## β-Ga₂O₃, complex formed by a Li-on-Ga substitution and a Ti-on-Ga substitution, charge -1, on the Ga site with 6 O at 1.94 to 2.07 Å, atom: Li with 6 O at 1.96 to 2.33 Å, part of the defect
PBEsol ΔSCF on r2SCAN geometries results
remark: such values missed their lab check, which had only other elements
Li 1s core-level shift with respect to Li_Ga in the -2 charge state: 0.62 eV

## IrAl₃ in #194, cleavage fracture on (101̄0) planes, structure type Na₃As, split-plane cut, Al-terminated on both cleaved faces
RPBE on rescaled r2SCAN geometries results
remark: not checked against measurements
Griffith work of fracture after relaxation in a 1×1 in-plane cell (both fracture surfaces together): 2.13 J m⁻²

## hydroxyl-covered monoclinic ZrO₂(1̄11) with a bridging OH density of 4.5 × 10¹⁴ cm⁻², Zr atom (in C7H11NZr; bonded to N and 5 C, and to 3 O of the surface) of the adsorbed product of the step O-H* + O-Zr(C5H5)(NMe2)2* → (O)2Zr(C5H5)(NMe2)* + HNMe2 (earlier: ZrCp(NMe2)3 binds at O-H and loses NMe2 as HNMe2), surface coverage 0.75 nm⁻²
HSE06 ΔSCF on r2SCAN+rVV10 geometries results
remark: not checked against measurements; the product may have lower forms; less sure for a transition metal in a compound
Zr 3d5/2 BE shift relative to Zr with 3 N and 5 C neighbors in free ZrCp(NMe2)3 molecules: 0.12 eV

## HfZrO4 in Pc, C on O's site, on the O site with 2 Hf + 2 Zr neighbours at a mean 2.19 Å, net spin 0 μB at charge +4 and 1 μB at charge +3, in a metastable form at charge +4
DD-r2SCAN results
remark: it has rearranged away from the named sites; from an extrapolated curve; such barriers missed their lab check, and real ones can be far lower
electron capture barrier E_b (classical, CCD, initial charge state q = +4): 1.00 eV

## glassy GeS₂, reaction S-S + HBr → S-Br + H-S of one molecule with one S-S bond, at one 2.06 Å bond picked as typical, with the attacked S bonded to 2 S, and the leaving S to 1 S and 1 Ge at an angle of 96° to the bond
PBE0-D3(BJ) on r2SCAN+rVV10 geometries results
remark: not checked against measurements; a learned potential made the glass
energy of the pre-reaction complex relative to the gas-phase molecule and the bare glass: -0.20 eV

## the fourth transition state in the aqueous cleavage of the Hf-O bond of Hf(OH)3-OHf(OH)3 (a cluster model of HfO2) by H3PO4, 1 further explicit water, etchant at 1 mol/L, a path on which the metal first binds the new group; at this point: Hf-O breaks
B3LYP-D4/C-PCM results
Hf–O distance to the leaving group: 3.153 Å
magnitude of the imaginary frequency ν‡: 90 cm^-1

## elementary step SiH₂I₂* → SiH₂I* + I* over Ni/Si-terminated NiSi(111) with 7.8 Ni adatoms per nm², in-plane cell area 1.16 nm²
harmonic transition-state theory on rev-vdW-DF2 results
remark: this method missed its lab check on clean surfaces' barriers; the path may rise further; only an estimate, as no saddle converged; further bonds break past the saddle
log10 of the reactive sticking coefficient at 300 °C: 0.0

## dissociation of adsorbed N(CH₃)₂ into adsorbed CH₃NCH₂ and H on the N-covered, Si-terminated NbSi₂(101̄2) surface (5.9 N nm⁻²), in-plane cell area 1.53 nm²
r2SCAN+rVV10//rev-vdW-DF2 results
remark: not checked against measurements; the surface itself rearranges; the layer rearranges into a lower form than its reference; the layer has a lower arrangement that the search missed
ΔE_r (each adsorbed species calculated separately): -0.13 eV

## rhombohedral LaAlO₃ in #167, Co-on-Al substitution, spin-polarized, total moment 2 μB at charge state 0 and 3 μB at charge state -1, not the lowest-energy structure but a metastable one at charge state 0
HISS results
remark: a lower electronic state was found; this method missed its lab check
transition level ε(-1/0) measured from the VBM: 2.40 eV
transition level ε(-1/0) measured down from the CBM: 3.76 eV

## 1L MoS₂ covered by amorphous HfO₂, O atom (bonded to 3 Hf at 2.02 to 2.21 Å; 2.2 Å from the defect's centre; 4.1 Å into the amorphous HfO2 from the interface) at an O vacancy (charge +2; 3.1 Å into the amorphous HfO2 from the interface) in a stack
HSE06 ΔSCF on HSE06+D3(BJ) geometries results
remark: atoms' shifts narrowly missed their lab check; one small model of the interface
O 1s binding energy shift with respect to the same atom without the defect: 0.91 eV

## amorphous InGaZnO_x (In/Ga/Zn molar ratio 1/3/2), O atom (bonded to 1 In, 1 Ga and 2 Zn at 1.81 to 2.48 Å), sample 8, generated by quenching, no defect introduced
r2SCAN with semicore states results
remark: such values missed their lab check; a learned potential made the glass
¹⁷O QCC (C_Q): -2.52 MHz

## glassy Sc₂O₃, one H2 molecule, at one cell's bottleneck, in a ring of 4 Sc and 4 O atoms, centred 1.6 Å from the nearest atom of the undisturbed glass, closest contact H to O 1.69 Å
r2SCAN+rVV10 results
remark: a learned potential made the glass; for the intact gas, which may also react with the glass; the top is approximate, as no saddle converged
length of the jump through the saddle point: 5.0 Å
maximum net host-atom displacement Δr_max for the jump: 0.4 Å
activation energy for that single hop out of the shallower well (coarser computational settings): 0.96 eV
single-hop migration barrier from the deeper site (coarser settings): 1.07 eV

## ordered Mg₀.₅Zn₀.₅Se in #115, Cr in an interstitial position, alloy with ordered site occupancies
DFT-HSE06 results
remark: a lower state may be missing; less sure for a partly filled d or f shell; the host's gap may be too narrow; this method missed its lab check
transition level ε(+1/+2) measured from the VBM: 0.89 eV
transition level ε(+1/+2) measured down from the CBM: 2.05 eV

## reconstruction of clean monoclinic HfO₂(001) in which S was then put in place of O at 8.5 per nm², recoil ejection of Hf from the surface, kick along the outward normal to the Hf atom, which has 2 Hf-O and 4 Hf-S bonds to the surface and lies 1.38 Å below the highest atom, 1.06 nm² cell at 0 K, one trajectory after a recoil of 14.1 eV, the departing fragment being the kicked atoms with any ligands that hung on them, less any that have broken away
r2SCAN molecular dynamics results
remark: may be off, as the trajectory didn't conserve energy well
normal kinetic energy of the departing fragment at 14.71 fs: 12.05 eV
normal kinetic energy of the departing fragment at 27.79 fs: 9.56 eV
normal kinetic energy of the departing fragment at 45.26 fs: 8.03 eV
normal kinetic energy of the departing fragment at 63.25 fs: 6.99 eV
normal kinetic energy of the departing fragment at 81.25 fs: 5.84 eV
normal kinetic energy of the departing fragment at 102.25 fs: 5.01 eV

## 4H-SiC in #186, complex formed by a B-on-C substitution and a P-on-Si substitution, 4H polytype, charge +1, spin 1/2, on the quasi-cubic site of C and the quasi-cubic site of Si, about C1 symmetry, nucleus: Si with 4 C at 1.88 to 1.91 Å, 4.78 Å from the atom with the most spin, mean of 2 alike
DD-PBE0 on HSE06 geometries results
remark: rough, as it's sensitive to the k-mesh; the isotropic part lacks core polarization
isotropic HFCC of ²⁹Si: 9.36 MHz
anisotropic ²⁹Si hyperfine constant b (A∥ = a + 2b): -3.31 MHz

## amorphous indium zinc oxide with an atomic In:Zn ratio of 1:2, O atom (bonded to 1 In and 3 Zn; 3.15 Å from the defect) at an O vacancy (charge 0; the missing O was bonded to 5 Zn; nearest metals Zn at 1.7 Å, Zn at 1.8 Å, Zn at 2.0 Å, Zn at 2.1 Å and Zn at 2.5 Å)
LAK on r2SCAN geometries results
remark: such values missed their lab check; a learned potential made the glass; it may ionize in a larger cell
¹⁷O QCC (C_Q): 2.52 MHz

## α-cristobalite SiO₂(101) at 4.9 NH₂/nm², etch step (*O)2SiF2 + HF(g) + HF(g) → (*O)SiF3 + *OH + HF(g) (HF breaking the Si-O back bond, with a second HF as the proton's relay; once the site has reacted with 1 HF), simulation cell of 1.63 nm²
HSE06-D3(BJ)//r2SCAN+rVV10 results
remark: r2SCAN+rVV10 missed its lab check on barriers; a higher saddle may lie on the way; the surface is metastable, as it has a lower form
activation energy from the adsorbed state: 1.49 eV
E(TS) − E(separated reactants): 0.23 eV
ΔE‡_rev (adsorbed products → TS): 0.84 eV

## wurtzite ZnO with Na on 16.7% of the cation sites and B on 16.7% of the cation sites, stress-free, one quasi-random Zn32Na8B8O48 cell, uniform polarization reversal through the layered hexagonal structure
DFT-PBEsol results
remark: not checked against measurements
ΔE between final and initial polarization states, E_final − E_initial, with dopants kept on their original sites: 7.9 meV per formula unit
half of the polarisation reversal 2P_s along the c-axis: 88.7 μC cm⁻²

## silicon vacancy close to the Si(001)/HfSiO₄ interface, site coordinated to 4 Si in the Si layer, 8.6 Å below its upper (001) interface with HfSiO₄ (interface 1)
HISS results
remark: one site in one model; the defect moves or rebonds away from this site; not converged with the cell's size; the same calculation in HSE06 missed its lab check
ε(0/-1) − E_VBM, Si: 0.82 eV
ε(-1/-2) − E_VBM, Si: 1.41 eV

## amorphous gallium zinc oxide with an atomic Ga:Zn ratio of 1:5, Zn atom (bonded to 4 O; 2.81 Å from the defect) at interstitial H (charge -1; as a hydroxyl; nearest metals Zn at 2.2 Å, Zn at 2.4 Å, Zn at 2.4 Å, Zn at 2.4 Å and Zn at 2.8 Å)
DFT-r2SCAN results
remark: such values missed their lab check; a learned potential made the glass; it may ionize in a larger cell; metals trap two of the electrons, and in HSE06 such forms are almost never as stable as charge +1; includes a lasting rearrangement of the glass
nuclear quadrupole coupling constant C_Q of ⁶⁷Zn: -12.9 MHz
EFG asymmetry parameter η: 0.76

## bare MgO(100), etch step *MgCl + HCl(g) → *MgCl-Cl + H (on 1 O) (HCl splitting its H-Cl bond; once the site has reacted with 1 HCl), 1.41 nm² cell
HSE06-D3(BJ)//r2SCAN+rVV10 results
remark: not checked against measurements; other bonds change too
reaction energy from separated reactants to product: -1.07 eV

## CuAu-ordered GaAlAs2 in P-4m2, interstitial Fe, an ordered alloy, in the growth that favours it most, with chemical potentials relative to the elements of 0 eV for Fe
r2SCAN with HSE06 band edges results
remark: a lower state may be missing; an unsure finite-size correction; not checked against measurements
formation energy E_f of the defect with charge +3 for a Fermi level at the top of the valence band: 1.30 eV

## MoBr4 adsorbed on Si-terminated tetragonal MoSi2(112) precovered with 16.9 Si per nm², 1.24 nm² cell
optB88-vdW//rev-vdW-DF2 results
remark: the same calculation in rev-vdW-DF2 missed its lab check on clean surfaces; the surface itself rearranges; the layer rearranges into a lower form than its reference; an adsorbed state may be short-lived; the layer has a lower arrangement that the search missed
binding energy to the surface (negative if bound): -3.12 eV

## PtAl₂ in #225, fluorite structure, [111] tension superimposed on a constant hydrostatic tension of 2 GPa, other stress components relaxed, stress and strain relative to the hydrostatic state
DFT-r2SCAN results
length of the most stretched Pt–Al bond at 12.5% tensile strain: 2.753 Å
length of the most stretched Pt–Al bond at 15% tensile strain: 2.802 Å

## reaction AlH3(N(CH3)3)* → AlH3* + N(CH3)3* on Al-terminated Al3Ti(110) precovered with 10.0 Cl per nm², in-plane cell area 1.4 nm²
optB88-vdW//rev-vdW-DF2 results
remark: the same calculation in rev-vdW-DF2 missed its lab check on clean surfaces' barriers; the layer has a lower arrangement that the search missed; the barrier may be too high, as the path starts above the reactants' lowest state; the saddle has no imaginary mode on a rigid slab; the surface itself rearranges; the layer rearranges into a higher form than its reference, and a lower one may exist; may include a further rebuilding of the surface
transition-state energy relative to the gas-phase reactant: 0.46 eV
TS energy shift, covered minus clean surface, gas-referenced: 1.31 eV

## O vacancy near the amorphous SiO₂/β-Ga₂O₃(2̄01) interface, 1.7 Å from interface 2 on the β-Ga₂O₃ side, 3-fold Ga-coordinated site
HISS results
remark: one site in one model; a nearby site is lower; a lower state of another sort isn't counted; includes a wider rearrangement of the stack; not converged with the cell's size; the same calculation in HSE06 missed its lab check
effective Hubbard correlation energy U of the defect at charge +1: -0.02 eV

## reaction AlH3(N(CH3)3)* → AlH3* + N(CH3)3* on Al-terminated θ-CuAl2(001) precovered with 1.1 iPr-amd per nm², 1.83 nm² cell, iPr-amd: N,N'-diisopropylacetamidinate
RPBE//rev-vdW-DF2 results
remark: the clean surface's cell may differ in width
TS energy shift, covered minus clean surface, gas-referenced: 0.81 eV

## 4H-SiC (P63mc) with Mn on 2.78% of the Si sites (1.3×10²¹ cm⁻³), periodic array of neutral dopants, site beside 4 C (quasi-cubic), at the undoped r2SCAN lattice, site symmetry 3m, no spin-orbit coupling
TASK on r2SCAN geometries results
remark: not checked against measurements; another form is close in energy, and other methods may prefer it; one dopant per cell can't show mixed charge states
number of delocalized host-band carriers per dopant atom: 0.00

## amorphous InGaZnO_x (In/Ga/Zn molar ratio 3/2/1), O atom (bonded to 1 In, 1 Ga and 2 Zn; 3.70 Å from the defect) at interstitial H (charge -1; as a hydroxyl; nearest metals Ga at 2.5 Å, In at 2.6 Å, Zn at 2.6 Å, Zn at 3.0 Å and In at 3.1 Å)
DFT-r2SCAN results
remark: such values missed their lab check; a learned potential made the glass; it may ionize in a larger cell; metals trap two of the electrons, and in HSE06 such forms are almost never as stable as charge +1; includes a lasting rearrangement of the glass
¹⁷O QCC (C_Q): 2.42 MHz
EFG asymmetry parameter η: 0.19

## reaction Ru(C2H5)Cp(CO)2* → Ru(cyclo[CCHCHCHCH])(C2H5)(CO)2* + H* on Ru(10-15) precovered with 11.8 H per nm², in-plane cell area 1.69 nm²
harmonic transition-state theory on r2SCAN+rVV10//rev-vdW-DF2 results
remark: the same calculation in rev-vdW-DF2 missed its lab check on clean surfaces' barriers; only an estimate, as no saddle converged; may be too fast, as any rise to the separated fragments isn't counted
log10 of the forward rate constant in s⁻¹ at 200 °C: 7.5
log10 of the forward rate constant in s⁻¹ at 300 °C: 8.3
log10 of the forward rate constant in s⁻¹ at 400 °C: 8.9
log10 of the probability of reaction per impinging gas molecule at 300 °C, provided the layer does not block it: 0.0

## the aqueous cleavage of the Si-N bond of Si(NH2)2(OH)-NH2 (a cluster model of silicon nitride) by HF2⁻ with NH4⁺, 3 further explicit waters, etchant at 1 mol/L, its parts already together, associative path
PBE0-D3(BJ)/SMD//B3LYP-D4 results
remark: this method missed its lab check
Gibbs free energy of the reactant complex relative to the separated reactants at 25 °C: -12.2 kJ mol⁻¹
first transition-state free energy referenced to the reactants at infinite separation (silicon–fluorine bond formation, 25 °C): 14.9 kJ mol⁻¹
ΔG(INT) vs. separated reactants (adduct, 25 °C): -36.2 kJ mol⁻¹
G(TS2) − G(separated reactants) for the Si–N bond-breaking step at 25 °C: -16.0 kJ mol⁻¹
relative Gibbs energy of the post-reaction complex (25 °C, separated reactants as zero): -93.2 kJ mol⁻¹

## amorphous In2O3, In atom (with a share of the trapped electrons; neighbours O at 2.16, 2.22, 2.27 and 2.33 Å; nearest metal In at 2.83 Å; 3.34 Å from the defect) at interstitial H (charge -1; as a hydroxyl; nearest metals In at 2.5 Å, In at 2.6 Å, In at 2.8 Å, In at 2.8 Å and In at 3.0 Å)
LAK on r2SCAN geometries results
remark: such values missed their lab check, which had only other elements; a learned potential made the glass; it may ionize in a larger cell; metals trap two of the electrons, and in HSE06 such forms are almost never as stable as charge +1; includes a lasting rearrangement of the glass
indium-115 quadrupolar coupling C_Q: -229 MHz
EFG asymmetry parameter η: 0.29